When an InAs/In0.1875Al0.8125As0.5Sb0.5 heterostructure grown on In0.1875Al0.8125As0.5Sb0.5(001) is calculated with HSE06 + spin-orbit coupling, the conduction band lineup (In0.1875Al0.8125As0.5Sb0.5 measured from InAs) is 1.19 eV, the valence band lineup (InAs measured from In0.1875Al0.8125As0.5Sb0.5) is 0.0534 eV, the calculated E_g(InAs) is 0.315 eV and the calculated E_g(In0.1875Al0.8125As0.5Sb0.5) is 1.55 eV.
When CdS (110) [F-43m] covered by Li2Se (110) [Fm-3m] is calculated with r2SCAN+rVV10, the W_sep is 1.12 J/m^2, the smallest cross-interface atomic separation is 2.43 Å and the interface dipole is -0.768 eV.